Within r²SCAN, Zr2Cu2Zn15 (R-3m) is found to have a Fermi-level density of states of 0.26 per eV per atom.